Calculated properties

tetragonal B2Fe4MnP(101) surface in I4/mcm (top layer half a layer of P, then Fe) was studied in r2SCAN, where its shift of the outer P atoms toward the vacuum, relative to the slab midplane equals 0.01 Å.